Sc5As4Te [Immm], (011)-oriented surface, outermost layer a half layer of Te, subsurface Sc by DFT-r2SCAN → outward displacement of the outermost Te atoms relative to the slab centre 0.36 Å
LaAs2P3 [P21/m], interstitial H (H(i)), under the most favorable growth conditions for the defect by r²SCAN with HSE06 band edges → E_form (E_F at midgap) 1.65 eV
AgMg2AlSe4 [I-42m], N dopant on a Se site (N(Se)) by DFT-HSE06 (remark: further charges may be stable) → charge-state transition level (-/0) referenced to the VBM 0.46 eV, charge-state transition level (-/0) under the CBM 2.45 eV
ordered Ba0.5Sr0.5Te0.5Se0.5 [R3m], (10-11)-oriented surface, outermost layer a half layer of Te, subsurface Ba and, on the other side, outermost layer a half layer of Te, subsurface Sr by r²SCAN+rVV10 → mean specific surface energy 0.73 J m-2, occupied surface-state energy relative to the VBM 0.37 eV, directionally averaged mean tensile surface stress f 0.2 N/m